Simulation summary

With DD-r²SCANH with spin-orbit coupling, we obtain for tetragonal BeZnSi2As4 in I-4 a theoretical bandgap of 1.75 eV. Calculations on the (1 1 2) face of tetragonal Cu6FeTiSe8 in P-42m with r²SCAN yield a hydrogen adsorption energy calculated with the r²SCAN functional of -0.342 eV. Calculations on Mg2ZnAs2 in P3m1 with HSE06 yield a theoretical min. direct gap of 1.44 eV and a bandgap calculated with spin–orbit coupling (SOC) of 1.07 eV. With r²SCAN, we obtain for double perovskite Ca2ZnWO6 a rigidity modulus of 68 GPa and a Young modulus of 178 GPa. With r²SCAN, we obtain for scheelite-type BaMoO4 in I41/a a Wulff shape elongation of 1, a particle flatness (Wulff model) of 1.18, a fraction of the Wulff shape covered by the predominant {hkl} family of 46 %, a mean surface energy of the equilibrium morphology of 0.50 J m⁻², a 5 nm particle formation energy of -2.693 eV atom⁻¹ and a Wadell sphericity of the Wulff polyhedron of 0.93. With HSE06, as a correction to r²SCAN+rVV10, we obtain for the (110) surface of Cd5OS4 in Cmc21 (remark: about 0.4 eV more on a face of like energy) an ionization energy of the lowest-energy surface (HSE06) of 6.49 eV and a HSE06 electron affinity of 4.94 eV. With r²SCAN+rVV10, we obtain for monoclinic Zr5As2Te4 in C2/m a cell volume per atom of 24.8 Å^3/atom. Calculations on trigonal Zr3TeCl7 in P3m1 with r²SCAN+rVV10 yield a total magnetic moment per atom of 0.00 Bohr magnetons per atom. Calculations on TaNi7 in P-6m2 with r²SCAN yield a cell volume per atom of 11.3 Å^3/atom. With r²SCAN, we obtain for rhombohedral Sr3(AsO4)2 in R-3m a cell volume per atom of 13.9 Å^3/atom. With r²SCAN, we obtain for tetragonal ScTiO in P4/nmm (no spin) a cell volume per atom of 13.2 Å^3/atom. Calculations on hexagonal tungsten bronze-type AlF3 with HSE06 yield a theoretical min. direct gap of 10.26 eV. In the lab, AlF3 (R-3c) shows a band gap of 11.0 eV (approximate value).